ωB97M(2)//PBE0-D3(BJ) predicts that the gas-phase reaction SbCl2(NHtBu) → SbCl2 + NHtBu (remark: not checked against measurements) has a BDE at 298 K of 273.7 kJ/mol.